* KMgP3O9 (space group P-6c2), Mg vacancy: r2SCAN with HSE06 band edges (remark: further charges may be stable) ZPL (e⁻ capture at q = -1) 4.13 eV, reorganisation energy λ for electron capture by a centre of charge -1 1.44 eV, average phonon energy ⟨ħω⟩ for electron trapping at a defect of charge -1 97 meV, classical barrier for electron capture by multiphonon emission at a center of charge -1 1.25 eV, luminescence peak if a centre of charge -1 captures an electron radiatively 2.69 eV, emission FWHM at 300 K for electron capture in charge state -1 0.90 eV
* beta-strontium cyanamide, O at the N position (ON): DD-RSH-CAM ε(+1/0) − E$_v$ 4.32 eV, E$_c$ − ε(+1/0) 1.66 eV, ε(0/-1) − E$_v$ 4.55 eV, E$_c$ − ε(0/-1) 1.43 eV
* tetragonal Ge$_2$HoMn$_2$ (space group I4/mmm), (001) facet, Ho termination above Ge and 2 Mn: r2SCAN meta-GGA WF 2.7 eV
* cubic Ca$_3$In$_4$Ni$_4$ (space group I-43m), (110) facet, a half-occupied layer of Ca termination above In: r2SCAN meta-GGA out-of-plane displacement of outer calcium atoms (positive away from the slab centre) -0.12 Å
* orthorhombic AsBi$_3$S$_6$ (space group Cmc2$_1$), (130) facet, 2 S termination above Bi: r2SCAN+rVV10 out-of-plane displacement of outer sulfur atoms (positive away from the slab centre) -0.41 Å
* triclinic CuF$_{12}$Pt$_2$ (space group P-1), (016) facet, 2 F (out of CuF12Pt2) termination above PtF4 (out of CuF12Pt2), CuPtF8 (out of CuF12Pt2), CuPt2F10 (out of CuF12Pt2) and CuF12Pt2: r2SCAN+rVV10 (remark: The work function lies outside the usual range, so it may be wrong) WF 9.2 eV
* 4H-SiC (space group P63mc), As on Si's site next to interstitial F: HSE06 hybrid DFT binding energy E$_b$ for As$_{Si}^{+1}$ + F$_{i}^{+1}$ -> (As$_{Si}$–F$_{i}$)$^{+2}$ (energy released on pairing) -0.36 eV, binding energy E$_b$ for As$_{Si}^{+1}$ + F$_{i}^{-1}$ -> (As$_{Si}$–F$_{i}$)$^{0}$ (energy released on pairing) 0.52 eV
* celestite (strontium sulfate), (210) facet, O termination above O and SrSO$_2$, from the bulk band edges: r2SCAN meta-GGA EA 1.1 eV
* orthorhombic BaGe$_4$Rh$_2$S$_6$ (space group Pbca), H interstitial defect (H$_{i}$), in the growth that favours it most: r2SCAN with HSE06 band edges (remark: further charges may be stable) E$_f$(q = +1, E$_F$ = E$_{VBM}$) 0.31 eV, E$_f$(q = -1, E$_F$ = E$_{VBM}$) 3.10 eV
* monoclinic AlMgO$_5$P (space group P2$_1$/c), (010) facet, O termination above O and AlO: r2SCAN meta-GGA calculated E$_g$(surface) 4.86 eV
* monoclinic Ca$_3$HfN$_6$Zr$_2$ (space group C2/m), La at the Ca position (LaCa), site 2a at 0 0 0: HSE06 hybrid DFT ε(+1/0) − E$_v$ 1.41 eV, E$_c$ − ε(+1/0) 0.00 eV
* tetragonal rutile tin dioxide, N–N defect pair (NO–NO): r2SCAN meta-GGA lowest energy found at a separation of 4.12 Å relative to the nearest-neighbor pair (charge state -2) 0.00 eV, lowest energy found at a separation of 4.13 Å relative to the nearest-neighbor pair (charge state -2) 0.07 eV, lowest energy found at a separation of 4.71 Å relative to the nearest-neighbor pair (charge state -2) -0.02 eV, lowest energy found at a separation of 4.76 Å relative to the nearest-neighbor pair (charge state -2) -0.01 eV
* cubic ordered In$_{0.75}$Al$_{0.25}$As (space group P-43m), As vacancy defect (VAs): r2SCAN+rVV10 with HSE06 band edges (remark: further charges may be stable) ε(+1/-1) − E$_v$ 0.81 eV, E$_c$ − ε(+1/-1) 0.22 eV
* DySI (space group Pmmn): r2SCAN+rVV10 (remark: 4f levels left out) area-normalized exfoliation energy 11.9 meV/Å², E$_{exf}$ 44 meV/atom, single-layer ionisation potential 6.90 eV, monolayer electron affinity 3.75 eV, layer thickness between outermost atomic planes 6.67 Å
* tetragonal Ca$_2$NSbZn (space group P4/mmm), (100) facet, CaZnN termination above CaSb and, on the other side, CaSb termination above CaZnN: r2SCAN meta-GGA averaged surface energy E$_{surf}$ 0.81 J/m², azimuthally averaged mean surface stress (tensile > 0) 1.3 N/m
* Y2O2Te (space group I4/mmm), interstitial H: DD-RSH-CAM ε(+1/-1) − E$_v$ 0.72 eV, E$_c$ − ε(+1/-1) 1.21 eV
* monoclinic Bi$_6$O$_{15}$P$_2$Zn (space group C2), Al at the Zn position (AlZn), in the growth that favours it most: r2SCAN with HSE06 band edges E$_f$(q = +1, E$_F$ = E$_{VBM}$) -2.86 eV, E$_f$(q = -1, E$_F$ = E$_{VBM}$) 5.09 eV
* cubic La$_3$Sn (space group Pm-3m), (111) facet, La$_3$Sn termination above La$_3$Sn: r2SCAN meta-GGA WF 3.1 eV
* Rh2Zn11 (space group I-43m), neutral Rh vacancy, Rh-rich: r2SCAN meta-GGA defect formation energy 1.9 eV
* cubic Ga$_2$OTi$_6$ (space group Fm-3m), (111) facet, O termination above Ti$_3$Ga, from the bulk band edges: HSE06 hybrid DFT EA 4.4 eV
* monoclinic IGZO (space group P2/m), vacancy–Hf defect pair (VZn–HfIn), an ordered alloy: HSE06 hybrid DFT (remark: the host may rearrange around Hf_In–v_Zn(+2); a lower state of Hf_In–v_Zn(+2) may be missing; the host may rearrange around v_Zn(+1); a lower state of v_Zn(+1) may be missing) binding energy E$_b$ for Hf$_{In}^{+1}$ + Vac$_{Zn}^{+1}$ -> (Hf$_{In}$–Vac$_{Zn}$)$^{+2}$ (energy released on pairing) -0.64 eV
* tetragonal ordered Mg$_{0.5}$Zn$_{0.5}$SiP$_2$ (space group I-4), (110) facet, P termination above MgSi, from the bulk band edges: HSE06 hybrid DFT EA 3.7 eV
* orthorhombic At$_2$In (space group Pnna): r2SCAN+rVV10 average volume per atom 45 Å³/atom
* t-tellurium, Sb at a substitutional site (SbTe): r2SCAN+rVV10 with HSE06 band edges ε(0/-1) − E$_v$ 0.00 eV, E$_c$ − ε(0/-1) 0.60 eV